optB88-vdW predicts that the (100) surface of La2Au2Al in P4/mbm (11.8 Å film) (remark: doubtful: it includes the strain energy of another functional's geometry) has a surface energy of 1.4 J/m2. DFT (LDA) gives the (001) surface of SnTe3 in P4/nmm (12.9 Å film) a surface energy of 0.2 J/m2. DFT (LDA) gives the (001) surface of Pt₅B₂ in C2/c (film thickness 11.4 Å) (remark: doubtful: it includes the strain energy of another functional's geometry) a surface energy of 2.2 J/m2. SOGGA gives the (010) surface of CsThS2F in P21/m (10.4 Å film) a surface energy of 0.7 J/m2. HSE12 gives the (100) surface of IrCuZnGa in I4̄m2 (film thickness 7.6 Å) (remark: doubtful: it includes the strain energy of another functional's geometry) a surface energy of 1.5 J/m2. DFT (LDA) predicts that the (010) surface of NaMoO₃F in P2₁/m (film thickness 3.7 Å) (remark: doubtful: it includes the strain energy of another functional's geometry) has a surface energy of 0.4 J/m2. WC predicts that the (10-10) surface of Y3Au2Ag3 in P-62m (12.8 Å film) (remark: doubtful: it includes the strain energy of another functional's geometry) has a surface energy of 1.7 J/m2. DFT-HSE06 predicts that the (001) surface of RbSiH₃ in P2₁/m (film thickness 13.2 Å) has a surface energy of 0.2 J/m2.